r2SCAN+rVV10 run on a free-standing (100) film of 2 cation layers cut from antipolar orthorhombic (Pbca) HfO2, indexed on a 10.0 × 5.2 × 5.0 Å cell, bare (remark: not checked against measurements) finished: surface energy γ (mean of both faces) = 2.19 J/m², total energy relative to the bulk m-phase (P21/c) = 1820.0 meV per cation, polymorph energy of the bulk from which the slab was cut, measured from the monoclinic (P21/c) bulk = 24.0 meV per cation, absolute value of the vacuum-level discontinuity across the film = 0.00 eV
r2SCAN+rVV10 run on m-ZrO₂ (011) slab in vacuum (P21/c, 10 cation layers), pristine surface (remark: not checked against measurements) finished: surface energy γ (mean of both faces) = 1.80 J/m², total energy relative to the bulk m-phase (P21/c) = 426.9 meV per cation, absolute value of the vacuum-level discontinuity across the film = 0.00 eV
one-shot HSE06 on r2SCAN+rVV10 orbitals and geometries run on m-Hf₀.₅Zr₀.₅O₂ (-111) slab in vacuum (P21/c, 3 cation layers), alternating Hf/Zr planes, optimized in-plane lattice constants, areas from the as-cut cell, no adsorbates (remark: not checked against measurements) finished: surface energy γ (mean of both faces) = 1.03 J/m², total energy relative to the bulk m-phase (P21/c) = 473.0 meV per cation
r2SCAN on r2SCAN+rVV10 geometries run on freestanding (100)-oriented brookite (Pbca) TiO₂ film 10 cation layers thick, indices defined for lattice constants 9.2, 5.4, 5.1 Å, nothing adsorbed (remark: not checked against measurements) finished: surface energy γ (mean of both faces) = 1.15 J/m², absolute value of the vacuum-level discontinuity across the film = 0.02 eV
optB88-vdW//rev-vdW-DF2 run on CoSi [P2₁3], (110) surface, outer planes as cut: Co/Co/CoSi/Si at depths of 0.0/0.2/0.9/1.5 Å (remark: not checked against measurements) finished: surface energy γ (at mid-range chemical potentials) = 3.02 J/m²
r2SCAN+rVV10 on rescaled PBEsol geometries run on Mo [Im-3m], (210) surface, non-reconstructed, misoriented from the (110) plane (remark: not checked against measurements) finished: surface energy γ = 3.71 J/m²; vs measured: Mo (bcc, Im-3m): mean surface energy 2.2 J/m²
GGA-PBEsol run on Co [P6₃/mmc], (0001) surface, unreconstructed surface (remark: not checked against measurements) finished: surface energy γ = 2.52 J/m²; vs measured: Co (phase not stated): mean surface energy 2.282 J/m² (high temperature, printed temperature unit doubtful)
LDA on r2SCAN+rVV10 geometries run on 9-cation-layer free-standing (100) slab of NaCl-type GaN (Fm-3m), pristine surface (remark: not checked against measurements) finished: surface energy γ (mean of both faces) = 1.25 J/m², relative energy (bulk P63mc wurtzite taken as zero) = 1027.0 meV per cation, energy of the crystal that it was cut from relative to the bulk wurtzite (P63mc) phase = 872.5 meV per cation, absolute value of the vacuum-level discontinuity across the film = 0.00 eV